Calculated properties

formula	space group	system	functional	remark	result
IrO2	P42/mnm	Ga on O's site, rich limits set by the pure elements or spontaneous vacancies, ignoring other compounds	PBEsol on r²SCAN geometries	not checked against measurements	dissolution energy of Ga from bulk Ga (Ir-rich) 3.12 eV; dissolution energy of Ga from bulk Ga (O-rich) 4.44 eV
fluorinated m-HfO₂ (001) bearing 7.6 bridge-bonded F per nm²	-	recoil ejection of HfF from the surface, HfF (bridging ligands included) given a 14.26 eV kick normal to and out of the surface, 4 Hf-O, 1 Hf-F and 1 F-Hf bonds to the surface, Hf lying 1.13 Å below the top atom, 1.06 nm² lateral cell, 0 K, one MD run, desorbing fragment = kicked atoms with retained ligands, minus any that broke loose	r²SCAN molecular dynamics	may be off, as the trajectory didn't conserve energy well	upward displacement of the departing fragment at t = 15.18 fs 0.55 Å; upward displacement of the departing fragment at t = 31.57 fs 1.07 Å; upward displacement of the departing fragment at t = 49.51 fs 1.57 Å; upward displacement of the departing fragment at t = 69.26 fs 2.03 Å; upward displacement of the departing fragment at t = 98.45 fs 2.52 Å; upward displacement of the departing fragment at t = 137.65 fs 3.03 Å
amorphous indium gallium zinc oxide with an atomic ratio of In:Ga:Zn = 1:4:1	-	O atom (bonded to 1 Ga and 2 Zn; 3.83 Å from the defect) at interstitial H (charge +1; as a hydroxyl; nearest metals Ga at 2.4 Å, Ga at 2.4 Å, Zn at 2.4 Å, Ga at 2.8 Å and Zn at 3.1 Å)	r²SCAN	not checked against measurements; a learned potential made the glass; without the cell's charged background, about 0.2 eV higher per unit of positive charge; with the core hole its sign may differ	initial-state O 1s binding energy relative to the average for oxygen in the defect-free film -0.25 eV; initial-state chemical shift of the O 1s XPS binding energy from the same atom's defect-free value 0.12 eV
gas-phase reaction of (η5-C5H5)Ni(NO) with N₂H₄ to form Ni(NH₂NH)(NO) and C5H6	-	-	transition-state theory with Eckart tunneling on ωB97M-V//ωB97X-D3(BJ)	this method missed its lab check on rates; spin-contaminated	log10(k_∞/cm³ molecule⁻¹ s⁻¹) at 100 °C -32.9; log10(k_∞/cm³ molecule⁻¹ s⁻¹) at 200 °C -28.7; log10(k_∞/cm³ molecule⁻¹ s⁻¹) at 300 °C -25.9; log10(k_∞/cm³ molecule⁻¹ s⁻¹) at 400 °C -23.9
thermal ALD of Ni on Ni(111) from Ni(acac)2, then B2H6	-	doses: 10 Pa for 2 s then 100 Pa for 10 s, with 5 s purges, acac: acetylacetonate	a mean-field microkinetic model on r²SCAN+rVV10//rev-vdW-DF2 (worse than guessing on published processes)	this model missed its lab check; the model has no sink for the precursor's carbon, so any that stays limits growth; saturation is unsure, as dense layers rebuild the surface; no growth of Ni, with solid B favoured; that may be false, as this functional puts deposition too far uphill	net Ni deposition per ALD cycle at 200 °C 0.00 atoms/nm²; net Ni deposition per ALD cycle at 300 °C 0.00 atoms/nm²; net Ni deposition per ALD cycle at 400 °C 0.00 atoms/nm²
reaction Ir(MeCp)(chd)* → Ir(cyclo[CH2CHCHCHCHCH])(MeCp)* + H* on Ir(211) precovered with 1.6 (MeCp) per nm²	-	1.82 nm² cell, chd: 1,3-cyclohexadiene	harmonic transition-state theory on rev-vdW-DF2	this method missed its lab check on clean surfaces' barriers; may be too fast, as any rise to the separated fragments isn't counted	log₁₀ of the reaction probability per gas-surface collision at 300 °C, without blocking by the layer 0.0
reaction AlH(CH₃)₂* → AlH(CH₃)* + CH₃* on the Al/Ir termination of IrAl(110) precovered by CH₃ at 7.8 per nm²	-	lateral cell area: 1.02 nm²	optB88-vdW//rev-vdW-DF2	the same calculation in rev-vdW-DF2 missed its lab check on clean surfaces' barriers; an adsorbed state may be short-lived; the saddle has no imaginary mode on a rigid slab; the surface itself rearranges; the layer rearranges into a higher form than its reference, and a lower one may exist	energy barrier for the surface reaction from the adsorbed initial state 1.66 eV
HfZrO₄	Pc, No. 7	Y_Zr–N_O center, polar orthorhombic phase, Hf and Zr in alternate (001) planes, charge +3, spin 1/2, on the O site with 1 Hf and 2 Zr at a mean 2.11 Å, about C1 symmetry, nucleus: Zr with 7 O at 2.07 to 2.36 Å, 3.2 Å from the atom with the most spin	PBEsol on HSE06 geometries	the isotropic part lacks core polarization	⁹¹Zr anisotropic hyperfine coupling constant b (A∥ = a + 2b) -3.41 MHz
amorphous indium gallium zinc oxide with an atomic ratio of In:Ga:Zn = 1:3:2	-	O atom (bonded to 2 Ga and 2 Zn; 3.24 Å from the defect) at an O vacancy (charge +2; the missing O was bonded to 1 In, 1 Ga and 2 Zn; nearest metals Ga at 1.9 Å, Zn at 2.3 Å, Zn at 2.3 Å, In at 2.8 Å and Zn at 3.4 Å)	HSE06 on r²SCAN geometries	such values missed their lab check; a learned potential made the glass	nuclear quadrupole coupling constant C_Q of ¹⁷O 2.90 MHz
θ-Al₂O₃	C2/m, No. 12	Hᵢ–Si_Al center, charge +1, spin 1/2, on the Al site with 4 O at a mean 1.77 Å, about C1 symmetry, nucleus: O with 1 Si at 1.66 Å and 2 Al at 1.91 to 1.96 Å, 2.16 Å from the atom with the most spin	DD-PBE0 on HSE06 geometries	this charge is never the stable one; the sign means little, as η is near 1	¹⁷O quadrupole coupling constant -4.04 MHz
amorphous indium gallium oxide with an atomic In:Ga ratio of 2:1	-	108 O atoms, quenched, defect-free, sample ID 7	r²SCAN	such values missed their lab check; a learned potential made the glass	mean absolute C_Q(¹⁷O) (all sites) 3.63 MHz; ⟨abs(C_Q)⟩ of ¹⁷O over the 55 sites with 3 metal–O bonds each 4.64 MHz; ⟨abs(C_Q)⟩ of ¹⁷O over the 52 sites with 4 metal–O bonds each 2.59 MHz
CH₃CH(CH₃)OH* dissociation to CH₃CH(CH₃)O* and H* on the Ru(0001) surface at a Cp precoverage of 1.9 nm⁻²	-	lateral cell area: 1.59 nm²	harmonic transition-state theory on RPBE//rev-vdW-DF2	may be too fast, as any rise to the separated fragments isn't counted; the reactant is unbound in this method, so this means little	log10(k_1/s⁻¹), forward step, T = 200 °C 7.9; log10(k_1/s⁻¹), forward step, T = 300 °C 8.8; log10(k_1/s⁻¹), forward step, T = 400 °C 9.4
IrSi	Pnma, No. 62	Gaᵢ center	r²SCAN	not checked against measurements; it pushes an atom of Si off its site	solution energy of Ga relative to bulk Ga 1.94 eV
amorphous indium zinc oxide with an atomic In:Zn ratio of 1:5	-	In atom (bonded to 5 O at 2.02 to 2.25 Å), quenched, defect-free, sample ID 3	HSE06 on r²SCAN geometries	such values missed their lab check, which had only other elements; a learned potential made the glass	¹¹⁵In quadrupolar coupling constant C_Q -192 MHz
adsorbate-free Ta(110)	-	F atom (bonded to 3 Ta of the surface) of reacted HF (split into F (on Ta) and H (on Ta)), coverage = 0.81/nm2	r²SCAN on r²SCAN+rVV10 geometries	other products may be lower	ground-state QTAIM charge of F -0.79 e; Q_Bader of F (final state, incl. core-hole charge) -0.10 e; screening electrons gained by the adsorbate with the core hole (Bader count, which overstates charge transfer) 0.31
GaN (wurtzite), Zn content 8.33% and Hf content 8.33% of cation sites	-	(0001) layer biaxially strained by +2%, one Ga₄₀Zn₄Hf₄N₄₈ quasirandom cell, no configurational averaging	r²SCAN+rVV10	-	crystallographic density 6.413 g/cm³; effective polar phonon frequency perpendicular to c 509 cm^-1; effective polar phonon frequency along the c axis 444 cm^-1
amorphous Ga₂O₃ (a-Ga₂O₃)	-	O atom (bonded to 3 Ga; 2.98 Å from the defect) at interstitial H (charge -1; as H on metal; nearest metals Ga at 1.7 Å, Ga at 1.8 Å, Ga at 2.6 Å, Ga at 2.9 Å and Ga at 3.2 Å)	r²SCAN	such values missed their lab check; a learned potential made the glass; usually not the lowest form at this charge	nuclear quadrupole coupling constant C_Q of ¹⁷O 6.93 MHz; asymmetry parameter η of the electric field gradient tensor 0.71
amorphous In-Ga-Zn oxide (In:Ga:Zn = 2:1:2)	-	Ga atom (bonded to 4 O at 1.84 to 1.93 Å), defect-free, quenched sample 5	HSE06 on r²SCAN geometries	such values missed their lab check; a learned potential made the glass	⁷¹Ga QCC (C_Q) 17.9 MHz
pristine In₀.₅Ga₀.₅As(110)	-	O atom (bonded to C, and to Ga of the surface; accepting an H bond from O) of intact adsorbed acetylacetone (enol), coverage = 0.69/nm2	r²SCAN ΔSCF on r²SCAN+rVV10 geometries	its lab check passed, but had no case like this; the alloy is an ordered stand-in; less sure, as electrons probably drifted into a level that the hole pulls down	binding energy E_b of the oxygen 1s level with respect to the vacuum level of the surface without adsorbates (calibrated to one measured line) 537.39 eV
pristine GaN(10-10)	-	reacted SiHCl3 (split into Cl2HSi (on Ga and N) and Cl (on Ga)), coverage = 1.01/nm2	r²SCAN on r²SCAN+rVV10 geometries	other products may be lower	vacuum level (VL) shift due to the adsorbate, referenced to the adsorbate-free surface 0.29 eV
amorphous indium zinc oxide with an atomic In:Zn ratio of 1:3	-	Zn atom (bonded to 4 O; 3.88 Å from the defect) at an O vacancy holding one H (charge -1; as H on metal; the missing O was bonded to 1 In and 3 Zn; nearest metals Zn at 1.5 Å, Zn at 1.9 Å, In at 2.2 Å, Zn at 2.7 Å and Zn at 2.9 Å)	HSE06 on r²SCAN geometries	such values missed their lab check; a learned potential made the glass; it may ionize in a larger cell; metals trap two of the electrons, and in HSE06 such forms are almost never as stable as charge +1	zinc-67 quadrupolar coupling C_Q 18.7 MHz
perovskite-type KTaO₃	-	(110) film at +2% biaxial strain, space group Cmm2, pseudocubic axes a ≤ b, single domain at 0 K and fixed strain	PBEsol	the same calculation in r2SCAN+rVV10 missed its lab check; the cell is polar, so this may be a frozen ferroelectric's response; the soft mode is very sensitive to the pseudopotentials	orientationally averaged static dielectric constant 182; total (electronic + ionic) out-of-plane dielectric constant 194; a-axis static dielectric constant 255; static permittivity ε_b 255; static permittivity parallel to the c axis 35.1
hafnon (HfSiO₄)	-	Ta_Si center	HSE06	spin-orbit coupling matters here, and is left out; less sure for a partly filled d or f shell; a charge may not be stable; an unsure finite-size correction; the carriers may be the host's own; the host's gap may be too narrow; this method missed its lab check	ε(−4/−5) − E_v 6.98 eV; E_c − ε(−4/−5) 0.27 eV
amorphous indium gallium zinc oxide with an atomic ratio of In:Ga:Zn = 2:1:3	-	O atom (neighbours In at 2.08 Å (which has 5 O), In at 2.09 Å (4 O), In at 2.18 Å (6 O); 2.61 Å from the defect) at an O vacancy (charge 0; the missing O was bonded to 3 In and 1 Zn; nearest metals In at 1.7 Å, Zn at 1.9 Å, In at 2.5 Å, In at 2.6 Å and In at 3.2 Å), broadening = 1 eV, energy calibrated to expt. ZnO peak	r²SCAN with half a core hole	such values missed their lab check; a learned potential made the glass; includes a lasting rearrangement of the glass	O K-edge absorption onset at a cross section of 0.25 Mb 530.39 eV; O K-edge XAS intensity-weighted average energy (IWAE, 528–548 eV) 538.49 eV; oxygen K-edge absorption peak energy (1st of 3 peaks) 533.8 eV; energy position of oxygen K-edge XANES peak 2 of 3 537.3 eV; energy of the 3rd of 3 absorption maxima at the oxygen K edge 539.4 eV
bond scission HCOOH(a) → CHOH(a) + O(a) on Mo(321) with an ethylbenzene adlayer of 1.2 molecules/nm²	-	1.67 nm² cell, PhEt: ethylbenzene	rev-vdW-DF2	-	O–C distance in the transition state, breaking bond 1.78 Å; absolute value of the transition-state imaginary frequency, frozen slab 294 cm^-1; net QTAIM charge on the adsorbate in the transition state -0.97 e; E_ZPE(TS) − E_ZPE(IS) -0.04 eV
amorphous gallium zinc oxide with an atomic Ga:Zn ratio of 5:1	-	O atom (bonded to 3 Ga; 2.49 Å from the defect) at interstitial H (charge -1; as a hydroxyl; nearest metals Zn at 2.5 Å, Ga at 2.5 Å, Ga at 2.5 Å, Ga at 2.6 Å and Ga at 2.8 Å)	r²SCAN	not checked against measurements; a learned potential made the glass; metals trap two of the electrons; includes a lasting rearrangement of the glass; without the cell's charged background, about 0.2 eV higher per unit of positive charge; with the core hole its sign may differ	initial-state O 1s binding energy relative to the average for oxygen in the defect-free film -0.09 eV; initial-state chemical shift of the O 1s XPS binding energy from the same atom's defect-free value -0.55 eV
bimolecular gas-phase abstraction step CH₃ + SnCl₂ → CH₃Cl + SnCl	-	-	transition-state theory with Eckart tunneling on CCSD(T)//ωB97X-D3(BJ)	this method's rates of abstraction were about tenfold off measurements; a large T1 diagnostic; its basis overbinds saddles with such heavy atoms, so the barrier is probably too low	log10(k_∞/cm³ molecule⁻¹ s⁻¹) at 100 °C -23.5; log10(k_∞/cm³ molecule⁻¹ s⁻¹) at 200 °C -21.2; log10(k_∞/cm³ molecule⁻¹ s⁻¹) at 300 °C -19.7; log10(k_∞/cm³ molecule⁻¹ s⁻¹) at 400 °C -18.6
aqueous-phase scission of the hafnium–oxygen bond in Hf(OH)₃-OHf(OH)₃ (a molecular model for HfO₂) by H₃PO₄	-	1 more explicit water molecule(s), etchant 1 M, mechanism in which the metal first takes up the new group	ωB97M-V/SMD//B3LYP-D4	this method missed its lab check; includes the metal's uptake of water; the metal may hold too few waters; forms with a further bridge, which can be much lower, were left out	Gibbs free energy of the reactant complex relative to the separated reactants at 25 °C -48.1 kJ mol⁻¹; G(first intermediate) − G(separated reactants) at 25 °C (intermediate with the bond intact and a new non-water group on the metal) -104.5 kJ mol⁻¹; Gibbs free energy of the second transition state (H transfer) relative to the separated reactants at 25 °C -84.2 kJ mol⁻¹; ΔG of the second intermediate vs. separated reactants (bond intact, new ligand other than H2O on the metal, 25 °C) -101.6 kJ mol⁻¹; ΔG‡ for Hf-O bond formation via TS3 measured from the separated reactants at 25 °C -84.5 kJ mol⁻¹; G(INT3) − G(separated reactants) at 25 °C with the bond intact and a new non-water group bound to the metal -113.1 kJ mol⁻¹
F-terminated Si(110) with one F per top-layer Si atom	-	etch step (*Si)(*SiF)2SiF + F(g) → Si-F-Si, with the radical bridging the two atoms whose bond has parted (F• breaking the Si-Si chain bond), A = 1.25 nm² per surface cell	r²SCAN+rVV10	a structure isn't fully relaxed	zero-point contribution to the reaction energy, referenced to the separated reactants and taken to the product 0.05 eV
MgZnO₂	Pmc2₁, No. 26	Niᵢ center, alloy with an ordered atomic arrangement	DD-RSH-CAM	a lower state may be missing; a further charge may be stable; this method missed its lab check	highest thermodynamically stable charge state 2 e; lowest stable charge state q 0.00 e
an extra O atom in amorphous Ta39Al14N47	-	in one cell, at the highest saddle of the easiest endless path, with nearby atoms Ta 2.01, Ta 2.04, Al 2.19 Å away, without zero-point energy	r²SCAN	not checked against measurements; a most stable site has a host atom moved to another place, and a lower one may have been missed; an unconverged hop may be higher; for H in metallic glasses such barriers are mostly above the measured ones; a learned potential made the glass	activation energy for diffusion Q_d 2.23 eV
MgO	Fm-3m, No. 225	F_O–B_Mg center, charge -1, spin 1/2, about Cs symmetry, nucleus: O with 6 Mg at 2.09 to 2.13 Å, 3.02 Å from the atom with the most spin, mean of 2 alike	PBEsol on HSE06 geometries	-	isotropic ¹⁷O hyperfine constant A_iso -11.2 MHz; ¹⁷O anisotropic HFCC A_aniso (A∥ = A_iso + 2A_aniso) -1.80 MHz; ¹⁷O quadrupole coupling constant 0.29 MHz; integrated spin magnetization in the atom's Voronoi volume 0.013 electrons